Calculated properties

Q: What does RPBE give for SnHgAs$_{2}$(001) surface [I-42d]?
A: The surface energy is 0.28 J/m^2.

Q: What does r²SCAN+rVV10 give for Bi$_{2}$InRb$_{3}$(110) surface [Ibam]?
A: The surface energy is 0.28 J/m^2.

Task: estimate the r²SCAN+rVV10 result for the (111) surface of BaEr2Te4 [Pnma].
Answer: surface energy 0.72 J/m^2

Q: What does r²SCAN+rVV10 give for FeMn$_{3}$Ge$_{2}$(010) surface [Amm2] (NM calculation) (remark: perhaps lowered by a distortion)?
A: The surface energy is 1.78 J/m^2.

Q: What does r²SCAN+rVV10 give for the (0001) facet of keithconnite (Pd$_{20}$Te$_{7}$)?
A: The surface energy is 1.15 J/m^2.

Task: estimate the DFT (r2SCAN) result for AlGaO$_{3}$(01-12) surface [R32].
Answer: surface energy 1.72 J/m^2

Task: estimate the DFT (PBEsol) result for LuSiB(0001) surface [P-6m2].
Answer: surface energy 1.90 J/m^2

Task: estimate the DFT (r2SCAN) result for PbKIO$_{6}$(0001) surface [P312].
Answer: surface energy 0.31 J/m^2

Task: estimate the DFT (r2SCAN) result for the (121) surface of NbNi4 [I4/m] (no spin).
Answer: surface energy 2.27 J/m^2

Q: What does DFT (r2SCAN) give for the (001) surface of AgAu5 [Cm]?
A: The surface energy is 0.91 J/m^2.

Task: estimate the DFT (r2SCAN) result for Co$_{6}$Fe(105) surface [I4/mmm].
Answer: surface energy 2.67 J/m^2

Task: estimate the DFT (r2SCAN) result for PtTa$_{18}$Ge$_{11}$(110) surface [C2].
Answer: surface energy 1.81 J/m^2

Q: What does r²SCAN+rVV10 give for the (110) surface of K2HgSnSe4 [I-42m] (remark: may be polar)?
A: The surface energy is 0.83 J/m^2.

Q: What does DFT (r2SCAN) give for GaBiO$_{4}$(010) surface [Cmmm]?
A: The surface energy is 0.69 J/m^2.

Q: What does DFT (r2SCAN) give for the (130) surface of Ti2Co7 [Fmmm]?
A: The surface energy is 2.46 J/m^2.

Task: estimate the DFT (r2SCAN) result for ordered Hf$_{0.5}$Ti$_{0.5}$Ge$_{2}$(100) surface [Amm2].
Answer: surface energy 1.18 J/m^2

Task: estimate the r²SCAN+rVV10 result for Ti$_{5}$B$_{6}$(010) surface [Cmmm].
Answer: surface energy 2.43 J/m^2

Q: What does DFT (r2SCAN) give for Al$_{16}$Os$_{7}$Hf$_{6}$(110) surface [Fm-3m]?
A: The surface energy is 2.01 J/m^2.

Task: estimate the DFT (r2SCAN) result for the (031) surface of Sc3Se [Pnma].
Answer: surface energy 1.11 J/m^2

Q: What does DFT (r2SCAN) give for Cd$_{8}$Mg$_{15}$BaTe$_{8}$Se$_{16}$(-111) surface [P1]?
A: The surface energy is 0.37 J/m^2.

Q: What does DFT (r2SCAN) give for InCdMg$_{6}$(20-21) surface [P-6m2]?
A: The surface energy is 0.68 J/m^2.

Task: estimate the DFT (r2SCAN) result for the (100) surface of KCuSn3 [I4mm].
Answer: surface energy 0.45 J/m^2

Q: What does DFT (PBEsol) give for the (311) surface of Ta3Cr3N [Fd-3m] (no spin)?
A: The surface energy is 3.44 J/m^2.

Task: estimate the DFT (r2SCAN) result for Al$_{7}$Ag$_{2}$Ca$_{3}$(10-11) surface [R-3m].
Answer: surface energy 1.00 J/m^2